Calculated properties

rhombohedral LaAlO3, N_O–H_i center, in its lowest form at each charge
functional: HSE
remark: rough, as the host's stress is far from linear; the pair may not be bound; a charge isn't stable at this strain; not checked against measurements
E_form(ε = -1%) − E_form(ε = 0), uniaxial σ ∥ [100], q = -2, EF = EV, lowest-energy orientation: -165 meV

3C-SiC (F-43m), B on Si's site next to a vacancy of Si, in its lowest form at each charge
functional: HSE
remark: the spin is unsure; the pair may not be bound; not checked against measurements
shift of the defect formation energy on -1.5% hydrostatic volume change, q = -2, Fermi level pinned at the valence band maximum: -83 meV
shift of the defect formation energy on +1.5% hydrostatic volume change, q = -2, Fermi level pinned at the valence band maximum: 64 meV
strain-induced change in formation energy of the defect in charge state -2 with the Fermi level at the valence band maximum, most favourable orientation, (001) biaxial strain of -2%: -412 meV
strain-induced change in formation energy of the defect in charge state -2 with the Fermi level at the valence band maximum, most favourable orientation, (001) biaxial strain of +2%: -298 meV
E_form(ε = -1%) − E_form(ε = 0), uniaxial σ ∥ [110], q = -2, EF = EV, lowest-energy orientation: -206 meV
E_form(ε = +1%) − E_form(ε = 0), uniaxial σ ∥ [110], q = -2, EF = EV, lowest-energy orientation: -88 meV

amorphous In-Ga oxide (In:Ga = 1:2), In atom (with a share of the trapped electrons; neighbours O at 2.15, 2.21, 2.28 and 2.63 Å; nearest metal In at 2.77 Å; 3.51 Å from the defect) at interstitial H (charge -1; as a hydroxyl; nearest metals Ga at 2.4 Å, Ga at 2.4 Å, Ga at 2.5 Å, Ga at 2.7 Å and In at 2.9 Å)
functional: LAK on r²SCAN geometries
remark: such values missed their lab check, which had only other elements; a learned potential made the glass; metals trap two of the electrons, and in HSE06 such forms are almost never as stable as charge +1; includes a lasting rearrangement of the glass
¹¹⁵In NQCC (C_Q): -432 MHz
electric field gradient asymmetry parameter: 0.33

interstitial Si near the interface of SiO2 on Si(001) (model 3), 4.2 Å into the amorphous SiO2 from interface 1, bonded to 4 O at charge +2, bonded to 3 O + 1 Si at charge 0
functional: HSE
remark: one site in one model; the defect moves or rebonds away from this site; this method missed its lab check; includes rebonding
ε_vert(+1→0) − EV(Si): 1.27 eV
energy gained by relaxing the defect in charge state 0 from the geometry of charge state +1: 1.19 eV
mass-weighted displacement ΔQ between charge states +1 and 0: 10.8 amu^½ Å

surface reaction Ta(CH3)3(NH2)Cl2(ads) + H(ads) → Ta(CH3)2(NH2)Cl2(ads) + CH4(ads) on N-terminated ε-TaN(10-11)
functional: optB88-vdW//rev-vdW-DF2
remark: the same calculation in rev-vdW-DF2 missed its lab check; a bond is so stretched that an adsorbate may be little more than its pieces; a pose with a barely broken bond is lower; the barrier may be far too high, as the path may not begin at the reactant's lowest pose; the path may not begin at the reactant's pose; no saddle, as the path falls straight to the products
ΔE_max of the proposed path vs. separately adsorbed reactants: 1.41 eV

Co (Fm-3m), interstitial Ar, ferromagnetic, under 1 bar of Ar, if no compound forms
functional: PBEsol on rescaled RPBE geometries
remark: not checked against measurements; the small cell strains the interstitial, raising its energy
log₁₀ ceq (dissolved Ar atoms per host atom, T = 100 °C): -151.7
log₁₀ ceq (dissolved Ar atoms per host atom, T = 400 °C): -87.2
log₁₀ ceq (dissolved Ar atoms per host atom, T = 800 °C): -57.0

initially bare TiO2-terminated tetragonal SrTiO3(001) surface with 2 F in place of each of 5.0 O per nm², reaction O(surface) + 2 HF(g) → 2 F(surface) + H2O(g), 1.21 nm² cell
functional: RPBE//r²SCAN+rVV10
remark: not checked against measurements; a rebuilt layer, which a real surface needn't reach; the slab may be too thin
mean energy of reaction for building up this coverage from zero: -2.01 eV
average ΔE of reaction over the coverage range from 2.5 per nm² to the present coverage: -1.92 eV

monoclinic Ga2O3, Zn_Ga–Li_i center, charge +2, spin 1, on the Ga site with 4 O at a mean 1.84 Å, about Cs symmetry, nucleus: Ga with 4 O at 1.82 to 1.89 Å, 1.89 Å from the atom with the most spin, mean of 2 alike
functional: PBEsol on HSE06 geometries
remark: the isotropic part lacks core polarization
isotropic hf interaction constant a of ⁶⁹Ga: -33.1 MHz
b(⁶⁹Ga) (axial hf term, A∥ = a + 2b): 0.51 MHz